Simulation summary

HSE06 + transition-state theory with r²SCAN prefactors predicts that hydrogen interstitial (H_i) in amorphous In-Ga oxide with In:Ga = 3:1 (180-atom sample no. 3) (remark: a learned potential made the glass; the activation energy is too high, to judge by measurements) has a common logarithm of the defect's diffusion coefficient in cm² s⁻¹, charge state +1, 100 °C of -17.3, a common logarithm of the defect's diffusion coefficient in cm² s⁻¹, charge state +1, 200 °C of -13.9, a common logarithm of the defect's diffusion coefficient in cm² s⁻¹, charge state +1, 300 °C of -11.7 and a common logarithm of the defect's diffusion coefficient in cm² s⁻¹, charge state +1, 400 °C of -10.2.